First-principles data

HSE06+SOC run on Ba₂Ta₂O₇ (Cmcm, #63), conduction electrons finished: maximum S²σ/τ at room temperature = 5.6 ×10¹⁰ W/(m K² s), maximum S²σ/τ at 600 K = 16 ×10¹⁰ W/(m K² s), maximum S²σ/τ at 900 K = 27 ×10¹⁰ W/(m K² s)
DFT (r2SCAN) run on BaLaON (Pca2₁, #29) finished: powder SHG coefficient = 11.9 pm/V, d_max for E(2ω) ∥ E(ω) = 18.0 pm/V, Miller's rule coefficient Δ = 0.195 pm/V
DFT (r2SCAN) run on ScVO4 (Cmcm), at 600 K finished: frequency at 50% cumulative lattice thermal conductivity = 88 cm^-1, frequency at 90% cumulative lattice thermal conductivity = 318 cm^-1
hybrid DFT (HSE06) run on Mg₂Al₂S₅ (P-3m1, #164) finished: ion-clamped dielectric constant = 4.55, refractive index n = 2.13, birefringence = 0.049, optical reflectivity at photon energies below Eg = 0.131, electronic dipole polarizability = 23.1 Å³ per formula unit
HSE06+SOC run on magnesium germanium phosphide (P-4m2, #115) finished: intrinsic S at 600 K = -415 μV K⁻¹, intrinsic S at 900 K = -282 μV K⁻¹
HSE06+SOC run on HfTi₂O₆ (C2/m, #12), p-type carriers finished: thermopower S with 1e+18 carriers/cm³ at 600 K = 815 μV K⁻¹, thermopower S with 1e+19 carriers/cm³ at 600 K = 617 μV K⁻¹, thermopower S with 1e+20 carriers/cm³ at 600 K = 421 μV K⁻¹, thermopower S with 1e+21 carriers/cm³ at 600 K = 239 μV K⁻¹
DFT (r2SCAN) run on Mg4P6ON12 (I-43m) (remark: signs depend on the cell's orientation) finished: ionic contribution to the electro-optic coefficient r41 = -0.42 pm/V
DFT (r2SCAN) run on lithium orthotellurate (R-3, #148) finished: average on-site force constant of Li = 74 N/m, average on-site force constant of Te = 801 N/m, average on-site force constant of O = 215 N/m
DFT (r2SCAN) run on La3AuSiS7 (P63) finished: V/N = 23.1 Å³ per atom
DFT (r2SCAN) run on AgGeBO₄ (I-4, #82) finished: ion-clamped dielectric constant = 3.33, ionic permittivity = 4.06, refractive index n = 1.83, birefringence = 0.032, optical reflectivity at photon energies below Eg = 0.085, electronic dipole polarizability = 8.72 Å³ per formula unit
DFT (r2SCAN) run on NbS (P-6m2), at 600 K finished: frequency at 50% cumulative lattice thermal conductivity = 109 cm^-1, frequency at 90% cumulative lattice thermal conductivity = 183 cm^-1
DFT (r2SCAN) run on Nd2WO6 (P212121) finished: u_rms(Nd) along a at 298 K = 0.072 Å, b-axis RMS displacement of Nd at 298 K = 0.071 Å, root-mean-square displacement of neodymium along the c axis at 298 K = 0.070 Å, u_rms(W) along a at 298 K = 0.062 Å, b-axis RMS displacement of W at 298 K = 0.064 Å, root-mean-square displacement of tungsten along the c axis at 298 K = 0.063 Å